Simulation summary

Q: What does SevenNet-0 (machine-learned potential) give for trigonal intermetallic Au₂In₆Sn (P3̄m1) ((0001) in-plane biaxial strain of -1.2%)?
A: The mean atomic volume is 26.9 Å³ per atom.